Q: What does RPBE//rev-vdW-DF2 give for the Ir(CF3C(O)CC(CF3)O) fragment adsorbed on the (100) surface of iridium (remark: the same calculation in rev-vdW-DF2 missed its lab check)?
A: The formation energy E_f with respect to solid iridium and gaseous H2O, CH4, HF and H2 is 12.34 eV.